Computed values

Task: estimate the r2SCAN result for iridium on the silicon site in beta-trisilicon tetranitride (remark: this charge state isn't settled).
Answer: distance between Ir and its nearest neighbor N in the -1 charge state 1.96 angstrom and Δr(Ir) from the lattice site, q = -1 0.35 angstrom

Q: What does HSE06 give for Ir on Si's site in Si2ON2 (Cmc21)?
A: The distance between Ir and its nearest neighbor N in the -2 charge state is 1.97 angstrom, the Δr(Ir) from the lattice site, q = -2 is 0.60 angstrom, the distance between Ir and its nearest neighbor N in the -3 charge state is 2.02 angstrom, the Δr(Ir) from the lattice site, q = -3 is 0.67 angstrom, the distance between Ir and its nearest neighbor N in the -4 charge state is 2.06 angstrom and the Δr(Ir) from the lattice site, q = -4 is 0.73 angstrom.